Compound & Space group & Functional & Formation energy per atom [eV per atom] \\
\hline
yttrium disulfide & #12 & r²SCANh & -2.0 \\